Simulation summary

1. La2Ge2NH (No. 160): DFT-r2SCAN mass density 5.98 g/cm³, E_hull (compound itself excluded from the hull) -30 meV atom⁻¹, crystal binding energy relative to isolated atoms 4.78 eV per atom